Simulation summary

alpha-cristobalite SiO2 (101) surface carrying 4.9 × 10¹⁴ single silanols/cm², band of the O-H stretch of OH bonded to Hf and Zr (one mode per cell) at the reacting site after the step Zr-O-H* + Hf(NMe2)4 → Zr-O-Hf(NMe2)3* + HNMe2 (earlier: ZrCl4 binds at O-H and loses Cl as HCl, then H2O replaces the grafted group's Cl with OH, releasing HCl (three times)), 1.6 nm² surface cell; rev-vdW-DF2 (remark: such values missed their lab check in r2SCAN+rVV10; the product may have lower forms); band position (harmonic approximation): 3698 cm-1
amorphous HfO2 bearing 6.7 surface OH per nm², recoil ejection of Hf(OH) from the surface, 21.96 eV of recoil energy imparted along the outward normal to the entire Hf(OH) moiety, attached via 5 Hf–O bonds with its Hf lying 3.64 Å beneath the topmost atom, 1.19 nm² simulation cell, 0 K, single run; r²SCAN molecular dynamics (remark: may be off, as the trajectory didn't conserve energy well; a learned potential made the glass); ΔE_pot at 102.57 fs: 11.38 eV; ΔE_pot at 124.96 fs: 12.13 eV; ΔE_pot at 147.2 fs: 11.97 eV; ΔE_pot at 171.47 fs: 12.52 eV; ΔE_pot at 198.63 fs: 13.47 eV; ΔE_pot at 227.11 fs: 13.42 eV